DFT results

wurtzite Al₀.₆₇Sc₀.₃₃N(0001) film sandwiched between C-terminated TiC(111) electrodes under short-circuit conditions, 8 cation layers thick, ordered alloy with zigzag minority-cation chains, rock-salt TiC strained to match the film, single domain
functional: TASK on r2SCAN+rVV10 geometries
remark: not checked against measurements; the electrode is strained by up to 7.1%; an electrode reconstructed; an interface reacted; a band edge is near the Fermi level in r2SCAN+rVV10, so carriers may spill into the film
out-of-plane electric field in the film (negative if it opposes the polarization): -9.7 MV/cm

a shorted capacitor of polar (Pca21) Hf0.5Zr0.5O2 (001) between Al(111) electrodes, 8 cation planes thick, ordered alloy, fcc Al strained to fit the film, abrupt single-domain model, polarization counted from cubic fluorite
functional: LDA on r2SCAN+rVV10 geometries
remark: not checked against measurements; the electrode is strained by up to 6.9%
out-of-plane electric field in the film (negative if it opposes the polarization): 0.2 MV/cm